compound & symmetry & case & experiment & method & remark & result \\
\hline
LaAlPAs & Cm & - & - & BLYP & - & theoretical E$_g$^dir 0.367 eV \\
Pb$_5$Sb$_2$OTe & P4/mmm, No. 123 & - & - & PBEsol & without LO-TO splitting & maximum zone-center phonon frequency (no LO-TO splitting) 184 1/cm \\
zirconium nickel silicide (ZrNi$_3$Si$_2$) & P6/mmm, No. 191 & - & - & r2SCAN & - & near-Fermi-level density of states (DOS, window half-width ≈ 0.2 eV) 0.413 states/eV per atom; spin polarization near E$_F$ -6.57 %; maximum atom-resolved spin moment 0.412 μ_B \\
K2BaW2O8 & R-3m & - & - & WC & - & m$_e$* 0.49 m₀ \\
Sr$_2$BaCaMg$_2$P$_2$As$_2$ & Cm, No. 8 & - & - & PBEsol & doubtful & static relative permittivity 16 \\
barium arsenide (BaAs$_3$) & C2/m, No. 12 & - & - & LDA & - & near-Fermi-level density of states (DOS, window half-width ≈ 0.2 eV) 0.126 states/eV per atom \\
Cd$_{5}$SSe$_{3}$Te & P1, No. 1 & - & - & BEEF-vdW & - & orientationally averaged effective hole mass (harmonic average) 0.190 m₀; mixing energy relative to Cd$_5$STe$_4$ and Cd$_5$SSe$_4$ in the I$\bar{4}$ structure 4.265 meV per atom \\
YCo$_2$GeAs & Fmm2, No. 42 & - & - & OFR2 & - & near-Fermi-level density of states (DOS, window half-width ≈ 0.4 eV) 0.558 states/eV per atom; spin polarization near E$_F$ 13.85 %; maximum atom-resolved spin moment 0.695 μ_B \\
lithium copper silicide (LiCu$_2$Si) & Fm$\bar{3}$m, No. 225 & under an applied pressure of 5 GPa & - & PBEsol & - & near-Fermi-level density of states (DOS, window half-width ≈ 0.2 eV) 0.214 states/eV per atom; ⟨v$_F$⟩ 10.90 10⁵ m/s; shear modulus (VRH average) 69.71 GPa; aggregate Young's modulus Y (VRH) 179.6 GPa; c$_{11}$ 181.8 GPa; c$_{12}$ 121.0 GPa \\
Cu-Ir compound Cu$_3$Ir & I4/mmm, No. 139 & - & - & optB88-vdW & - & softest optical mode frequency at q = 0 (negative if unstable) 132.4 1/cm \\
Cu-Au-Ga compound CuAu$_5$Ga$_2$ & I4/mmm, No. 139 & - & - & r2SCAN & doubtful: the cell and its end members may not have kept one structure & mixing energy relative to Cu$_3$Ga and Au$_3$Ga in the Pm$\bar{3}$m structure 3.950 meV per atom \\
ordered Sn$_{0.5}$Ge$_{0.25}$Si$_{0.25}$ & Pmm2, No. 25 & - & - & PET-OMat-S (machine-learned potential) & - & atomic volume 29 Å³/atom \\
Ti-Re-Pt compound Ti$_3$RePt$_2$ & P4/mmm, No. 123 & - & - & PET-OMat-S (machine-learned potential) & - & c$_{44}$ 74.75 GPa; Poisson's ratio (Hill) 0.335; longitudinal wave speed c$_L$ in a polycrystal 4.788 km/s; polycrystalline transverse sound velocity 2.387 km/s; elastic-constant Debye temperature T$_D$ 318.8 K \\
Pt$_3$Se$_4$S$_4$ & R3, No. 146 & - & - & PBEsol & - & atomic volume 19 Å³/atom \\
cadmium zinc mercury selenide (Cd$_4$ZnHgSe$_6$) & P1, No. 1 & - & - & Stillinger-Weber (force field) & - & atomic volume 27 Å³/atom \\
LaScCu2O2Te2 & P4mm, No. 99 & - & - & r2SCAN & without LO-TO splitting & maximum zone-center phonon frequency (no LO-TO splitting) 451 1/cm \\
MgCdHg2Te4 & Pm & - & - & PBEsol & - & shear modulus (VRH average) 12.77 GPa; aggregate Young's modulus Y (VRH) 34.61 GPa; Poisson's ratio (Hill) 0.355; longitudinal wave speed c$_L$ in a polycrystal 2.986 km/s; polycrystalline transverse sound velocity 1.416 km/s \\
D022 NbAl3 & I4/mmm & -1% uniaxial strain along [100] & unstrained NbAl3 (phase not stated): band gap = 0 eV (metallic, no gap) & MS-B86bl & - & theoretical energy band gap 0.0 eV \\
BeCd$_3$Te$_3$S & Cm, No. 8 & - & - & PET-OMat-S (machine-learned potential) & - & atomic volume 30 Å³/atom \\
As$_3$SbSe$_2$Te$_4$ & R3m, No. 160 & - & - & SevenNet-l3i5+D3(BJ) (machine-learned potential) & - & softest optical mode frequency at q = 0 (negative if unstable) -56.25 1/cm \\
LaZr2Ni & P4/mmm & - & - & PBEsol+DMFT & - & max. long-lived d moment (PM state) 0.129 μ_B; maximum instantaneous local moment of a d shell 1.051 μ_B; quasiparticle mass renormalization 1.098 \\
InB$_4$P$_4$Sb & I$\bar{4}$, No. 82 & - & - & r2SCAN & - & m$_e$* 0.35 m₀ \\
NbTi2Ru & P4/mmm & - & - & TM & - & near-Fermi-level density of states (DOS, window half-width ≈ 0.2 eV) 0.882 states/eV per atom; ⟨v$_F$⟩ 3.894 10⁵ m/s \\
cadmium mercury zinc telluride (Cd$_2$Hg$_2$ZnTe$_5$) & R3m, No. 160 & - & - & r2SCAN & doubtful: the gap is so narrow that the bands may be inverted & m$_e$* 0.03 m₀ \\